crystal, symmetry, case, theory, remark, result
tetragonal YTi₂N₃, I4/mmm, -, PET-MAD-S 1.6 (machine-learned potential), -, shear modulus (Hill average) 145.9 GPa; Young's modulus (Hill average) 352.2 GPa; elastic constant C11 388.0 GPa; elastic constant C12 151.2 GPa; elastic constant C13 84.92 GPa; elastic constant C33 388.1 GPa
hexagonal CaAgSb, P6₃mc, -, PBEsol, -, shear modulus (Hill average) 32.71 GPa; Young's modulus (Hill average) 82.64 GPa; elastic constant C11 114.0 GPa; elastic constant C12 58.29 GPa; elastic constant C13 29.79 GPa; elastic constant C33 78.91 GPa
orthorhombic ordered Al₀.₅Ga₀.₅N, Pmc2₁, -, r2SCAN, -, shear modulus (Hill average) 121.3 GPa; Young's modulus (Hill average) 303.9 GPa; Poisson's ratio (Hill average) 0.252; Vickers hardness (empirical estimate) 18.32 GPa; longitudinal speed of sound in a polycrystal 8.784 km/s
hexagonal Nb₄Cu₃, P6/mmm, -, MACE-MPA-0 (machine-learned potential), -, shear modulus (Hill average) 61.48 GPa; Young's modulus (Hill average) 164.5 GPa; elastic constant C11 251.6 GPa; elastic constant C12 136.8 GPa; elastic constant C13 107.1 GPa; elastic constant C33 319.1 GPa
TaNb2Ag6In3, Cmmm, -, PET-OMAD-S (machine-learned potential), doubtful: the cell isn't fully relaxed, shear modulus (Hill average) 29.02 GPa; Young's modulus (Hill average) 80.31 GPa; Poisson's ratio (Hill average) 0.384; longitudinal speed of sound in a polycrystal 3.837 km/s; transverse speed of sound in a polycrystal 1.667 km/s; elastic Debye temperature 213.9 K
rhombohedral GaIn₆P₂As₅, R3m, -, PET-OMat-S (machine-learned potential), -, shear modulus (Hill average) 27.89 GPa; Young's modulus (Hill average) 71.05 GPa; elastic constant C11 93.70 GPa; elastic constant C12 33.62 GPa; elastic constant C13 28.13 GPa; elastic constant C33 104.0 GPa
tetragonal Cu₂ZnSnSe₂S₂, P4̄2₁m, 2 + 2 superlattice, PBEsol, -, shear modulus (Hill average) 27.64 GPa; Young's modulus (Hill average) 73.55 GPa; Poisson's ratio (Hill average) 0.330; longitudinal speed of sound in a polycrystal 4.547 km/s; transverse speed of sound in a polycrystal 2.289 km/s; elastic Debye temperature 277.1 K
orthorhombic In₄AuAs₅, Imm2, -, MACE-MPA-0 (machine-learned potential), -, shear modulus (Hill average) 19.40 GPa; Young's modulus (Hill average) 51.94 GPa; highest zone-centre vibration of the computed cell 211.2 cm⁻¹; Poisson's ratio (Hill average) 0.338; longitudinal speed of sound in a polycrystal 3.662 km/s; transverse speed of sound in a polycrystal 1.810 km/s
rhombohedral ordered In₀.₄Ga₀.₆As₀.₄Sb₀.₆, R3m, -, PBEsol, -, shear modulus (Hill average) 26.78 GPa; Young's modulus (Hill average) 68.53 GPa; elastic constant C11 89.82 GPa; elastic constant C12 34.58 GPa; elastic constant C13 28.80 GPa; elastic constant C33 102.8 GPa
cubic FrCsAgGaF₆, F4̄3m, -, PET-MAD-S 1.6 (machine-learned potential), -, shear modulus (Hill average) 16.78 GPa; Young's modulus (Hill average) 45.08 GPa; highest zone-centre vibration of the computed cell 487.9 cm⁻¹; energy of mixing from Fr2AgGaF6 and Cs2AgGaF6 in the Fm-3m structure -9.580 meV/atom; Poisson's ratio (Hill average) 0.344; longitudinal speed of sound in a polycrystal 3.390 km/s
NbV2Si6, C222, -, PET-OMat-S (machine-learned potential), -, shear modulus (Hill average) 126.0 GPa; Young's modulus (Hill average) 303.6 GPa; Poisson's ratio (Hill average) 0.205; longitudinal speed of sound in a polycrystal 8.280 km/s; transverse speed of sound in a polycrystal 5.043 km/s; elastic Debye temperature 695.9 K
tetragonal K₂AsF₅, I4mm, -, PET-MAD-S 1.6 (machine-learned potential), -, shear modulus (Hill average) 8.04 GPa; Young's modulus (Hill average) 21.57 GPa; elastic constant C11 38.33 GPa; elastic constant C12 14.12 GPa; elastic constant C13 16.50 GPa; elastic constant C33 32.98 GPa